{"compound": "β-Mn-type Mo3Al2C", "method": "vdW-DF-C09", "density of states within about 0.4 eV of the Fermi level [states/eV per atom]": 0.672}
{"compound": "tantalum palladium telluride (TaPd6Te)", "space_group": "P4/mmm", "system": "iron atom occupying a palladium lattice site (next to 8 Pd and 4 Ta), 1 in 24", "method": "r2SCAN+rVV10", "density of states within about 0.4 eV of the Fermi level [states/eV per atom]": 0.509, "spin polarisation near the Fermi level [%]": -11.50, "net spin moment of the cell [μB]": 2.841, "largest spin moment on one atom [μB]": 3.076}
{"compound": "TaTiAl2 intermetallic", "space_group": "P4/mmm", "method": "r2SCAN+SOC", "density of states within about 0.4 eV of the Fermi level [states/eV per atom]": 0.601}
{"compound": "gold copper gallium sulfide (AuCu2GaS4)", "space_group": "I-42m", "system": "phosphorus atom occupying a sulfur lattice site, 1 in 16", "method": "r²SCAN", "density of states within about 0.4 eV of the Fermi level [states/eV per atom]": 0.553}
{"compound": "AgIn2Ga9 intermetallic", "space_group": "P4/mmm", "method": "DFT-LDA", "density of states within about 0.4 eV of the Fermi level [states/eV per atom]": 0.387}
{"compound": "strontium tin antimonide (Sr3Sn4Sb)", "space_group": "I4/mcm", "system": "potassium atom occupying a strontium lattice site (11-fold site), 1 in 12", "method": "HSE", "density of states within about 0.4 eV of the Fermi level [states/eV per atom]": 0.450}
{"compound": "tungsten platinum germanide (WPt2Ge3)", "space_group": "Pmc21", "method": "r2SCAN+SOC", "density of states within about 0.4 eV of the Fermi level [states/eV per atom]": 0.229}
{"compound": "calcium silver silicide (Ca2AgSi3)", "space_group": "Fmmm", "system": "arsenic atom occupying a silicon lattice site (site 2 of 2), 1 in 12", "method": "DFT-LDA", "density of states within about 0.4 eV of the Fermi level [states/eV per atom]": 0.266}
{"compound": "AlB2-type YB2", "space_group": "P6/mmm", "method": "GGA-PBEsol", "density of states within about 0.4 eV of the Fermi level [states/eV per atom]": 0.341}
{"compound": "Nb4Cu3 intermetallic", "space_group": "Cmmm", "method": "optPBE-vdW", "density of states within about 0.4 eV of the Fermi level [states/eV per atom]": 0.916}
{"compound": "titanium selenide (Ti3Se)", "space_group": "P1", "method": "r2SCAN+D3(BJ)-ATM", "density of states within about 0.4 eV of the Fermi level [states/eV per atom]": 0.768}
{"compound": "Hf4S4SeTe3", "space_group": "P1", "system": "Sb substituting for Te (site 3 of 3), 1 in 6", "method": "r2SCAN+D3(BJ)", "remark": "doubtful: the average over energy may be far from the value at the Fermi level itself, and can even change the other way", "density of states within about 0.4 eV of the Fermi level [states/eV per atom]": 0.148}
{"compound": "palladium platinum cobalt germanide (PdPtCo2Ge2)", "space_group": "P4mm", "method": "HSE", "density of states within about 0.4 eV of the Fermi level [states/eV per atom]": 0.223, "spin polarisation near the Fermi level [%]": -19.28, "largest spin moment on one atom [μB]": 1.495}
{"compound": "Hf3Sn2Se5Te5", "space_group": "P1", "system": "neutral selenium vacancy (site 2 of 5), 30-atom cell", "method": "HSE06+D3(BJ)", "density of states within about 0.4 eV of the Fermi level [states/eV per atom]": 0.140}
{"compound": "Zr12Ir2Te3Se", "space_group": "P-6", "method": "SOGGA", "density of states within about 0.4 eV of the Fermi level [states/eV per atom]": 0.713}
{"compound": "chromium titanium vanadium selenide (CrTiVSe4)", "space_group": "P1", "method": "r²SCAN", "density of states within about 0.4 eV of the Fermi level [states/eV per atom]": 0.397, "spin polarisation near the Fermi level [%]": 78.88, "largest spin moment on one atom [μB]": 3.230}